Simulation summary

Formula & Case & Theory & Remark & Result \\
\hline
germanium dangling bond with three germanium neighbors after hydrogen addition, close to the interface of GeO$_2$ with Ge(001) & 0.8 angstroms inside the germanium from interface 1 & DFT-HSE06 & one site in one model; a lower structure may be missing; not checked against measurements & passivation energy E$_{pass}$ vs. molecular H$_2$ (E$_F$ = E$_v$ + E$_g$/2 of Ge, exothermic if negative) -0.49 eV \\
O on N's site with added H near the interface of Al2O3 on GaN(0001) & 6.2 Å into the GaN from interface 2, the N face, (000-1), of GaN against Al2O3 & DFT-HSE06 & one site in one model; the passivant doesn't stay bonded at the defect; not checked against measurements & energy of reaction for passivation, with the atomic chemical potential fixed by H$_2$ molecules and E$_F$ at the centre of the GaN band gap (negative if energy is released) 1.14 eV \\
P on Ge's site with added H near the interface of pseudomorphic Si0.5Ge0.5 on Si(001) & depth in Si$_{0.5}$Ge$_{0.5}$ = 3.5 Å, relative to interface 1 & HISS & one site in one model; the passivant doesn't stay bonded at the defect; not checked against measurements & energy of reaction for passivation, with the atomic chemical potential fixed by H$_2$ molecules and E$_F$ at the centre of the Si$_{0.5}$Ge$_{0.5}$ band gap (negative if energy is released) 1.11 eV \\
near-interface C dangling bond (three C–Si back bonds) in model 4 of polar-face 4H-SiC/SiO$_2$ after H addition & interface 2 (SiO$_2$ on the carbon face, (000$\bar{1}$), of 4H-SiC), 0.9 Å into the 4H-SiC & HISS & one site in one model; a lower structure may be missing; the same calculation in HSE06 missed its lab check & ΔE$_{rxn}$ of passivation by atom exchange with molecular H$_2$ (< 0 if exothermic, mid-gap Fermi level in 4H-SiC) -2.18 eV \\
N dangling bond + H, backed by two Si, near the interface of Si$_3$N$_4$ on polar GaN faces & interface 2 between GaN (N face, (000$\bar{1}$)) and amorphous Si$_3$N$_4$, 2.5 Å into the Si$_3$N$_4$ & DFT-r2SCAN & one site in one model; a lower structure may be missing; not checked against measurements & energy of reaction for passivation, with the atomic chemical potential fixed by H$_2$ molecules and E$_F$ at the centre of the GaN band gap (negative if energy is released) -1.77 eV \\
near-interface B–H complex (B on the Si site) in Si$_4$O$_5$N$_2$/Si(001) & 3.5 angstroms inside the silicon from interface 1 & HISS & one site in one model; not checked against measurements & passivation energy E$_{pass}$ vs. molecular H$_2$ (E$_F$ = E$_v$ + E$_g$/2 of Si, exothermic if negative) 0.02 eV \\
Al on Ga's site with added H near the interface of amorphous Al2O3 on β-Ga2O3(-201) & 2.3 Å deep, β-Ga$_2$O$_3$ side of interface 1 & DFT-r2SCAN & one site in one model; its depth differs with its charge; not checked against measurements & passivation reaction energy (negative if exothermic) exchanging atoms with H2 molecules (Fermi level at mid-gap of β-Ga2O3) -0.65 eV \\
near-interface Si vacancy bearing 3 H atoms in the Si$_2$N$_2$O/Si(001) stack & 3.5 angstroms inside the silicon from interface 1 & DFT-r2SCAN & one site in one model; a broken-symmetry spin state; an unsure charge correction; not checked against measurements & passivation energy E$_{pass}$ vs. molecular H$_2$ (E$_F$ = E$_v$ + E$_g$/2 of Si, exothermic if negative) -3.48 eV \\
near-interface Si vacancy bearing 3 H atoms in the HfSiO$_4$/Si(001) stack & 3.1 Å beneath the top (001) surface of Si in contact with HfSiO$_4$, interface 1 & HISS & one site in one model; includes a wider rearrangement of the stack; the defect moves or rebonds away from this site; not checked against measurements & passivation energy E$_{pass}$ vs. molecular H$_2$ (E$_F$ = E$_v$ + E$_g$/2 of Si, exothermic if negative) -0.96 eV \\
Fe on Ga's site with added H near the interface of amorphous HfO2 on amorphous InGaZnO4 & 2.9 Å into the amorphous InGaZnO4 from interface 1 & DFT-r2SCAN & one site in one model; not checked against measurements & E$_{reaction}$ (passivation, H$_2$ reservoir) at E$_F$ = E$_{midgap}$ of amorphous InGaZnO$_4$, negative for exothermic -1.40 eV \\
C on Ga's site with added H near the interface of Al2O3 on cation-terminated In0.5Ga0.5As(001) & 2.9 Å deep in In$_{0.5}$Ga$_{0.5}$As, from interface 1 at its cation-terminated top (001) face bordering Al$_2$O$_3$ & HISS & one site in one model; includes a wider rearrangement of the stack; the defect moves or rebonds away from this site; not checked against measurements & energy of reaction for passivation, with the atomic chemical potential fixed by H$_2$ molecules and E$_F$ at the centre of the In$_{0.5}$Ga$_{0.5}$As band gap (negative if energy is released) -1.30 eV \\
near-interface N–H complex (N on the Si site) in Si$_3$N$_4$/Si(001) & 2.1 angstroms inside the silicon from interface 1 & DFT-HSE06 & one site in one model; includes a wider rearrangement of the stack; not checked against measurements & passivation energy E$_{pass}$ vs. molecular H$_2$ (E$_F$ = E$_v$ + E$_g$/2 of Si, exothermic if negative) -1.23 eV \\
V_S + 2H defect close to the a-Al$_2$O$_3$/1L-MoS$_2$ interface & at a depth of 1.5 Å in single-layer MoS$_2$ from interface 1 & r²SCAN+rVV10 & one site in one model; not checked against measurements & passivation energy relative to molecular H$_2$, E$_F$ at mid-gap of single-layer MoS$_2$, negative when exothermic -1.47 eV \\
an O vacancy with added H near the interface of amorphous HfO2 on amorphous Al2O3 & 0.9 Å into the amorphous HfO2 from interface 1 & HISS & one site in one model; the defect moves or rebonds away from this site; a lower structure may be missing; the passivant doesn't stay bonded at the defect; includes a wider rearrangement of the stack; not checked against measurements & E$_{reaction}$ (passivation, H$_2$ reservoir) at E$_F$ = E$_{midgap}$ of amorphous HfO$_2$, negative for exothermic -0.45 eV \\
O dangling bond (backed by one Si) with added H near the interface of amorphous SiO2 on monolayer MoS2 & 3.4 Å into the a-SiO$_2$ from interface 2 & HSE06+D3(BJ) & one site in one model; a lower structure may be missing; this method missed its lab check & passivation energy relative to molecular H$_2$, E$_F$ at mid-gap of single-layer MoS$_2$, negative when exothermic -3.06 eV \\
V_O+H near the a-Al$_2$O$_3$/SnO(001) interface & 1.1 Å into the a-Al$_2$O$_3$ from interface 1 & HSE06+D3(BJ) & one site in one model; a nearby site is lower; a lower state of another sort isn't counted; not checked against measurements & energy of reaction for passivation, with the atomic chemical potential fixed by H$_2$ molecules and E$_F$ at the centre of the SnO band gap (negative if energy is released) -0.93 eV \\
V_N with H added near the fully strained Al$_{0.25}$Ga$_{0.75}$N/GaN(0001) interface & 1.0 Å into the Al0.25Ga0.75N from interface 1, the Ga face, (0001), of GaN against Al0.25Ga0.75N & DFT-HSE06 & one site in one model; the passivant doesn't stay bonded at the defect; not checked against measurements & energy of reaction for passivation, with the atomic chemical potential fixed by H$_2$ molecules and E$_F$ at the centre of the GaN band gap (negative if energy is released) 0.14 eV \\
Ga vacancy with added 3 H near the interface of amorphous Al$_2$O$_3$ on amorphous InGaZnO$_4$ & 2.2 Å into the a-InGaZnO$_4$ from interface 1 & HISS & one site in one model; includes a wider rearrangement of the stack; not checked against measurements & E$_{reaction}$ (passivation, H$_2$ reservoir) at E$_F$ = E$_{midgap}$ of amorphous InGaZnO$_4$, negative for exothermic -6.60 eV \\
V_O+H near the SiO$_2$/Si$_{0.5}$Ge$_{0.5}$(001) interface, with the Si$_{0.5}$Ge$_{0.5}$ strained to Si & depth in Si$_{0.5}$Ge$_{0.5}$ = 0.3 Å, relative to interface 1 & DFT-HSE06 & one site in one model; not checked against measurements & energy of reaction for passivation, with the atomic chemical potential fixed by H$_2$ molecules and E$_F$ at the centre of the Si$_{0.5}$Ge$_{0.5}$ band gap (negative if energy is released) 0.56 eV \\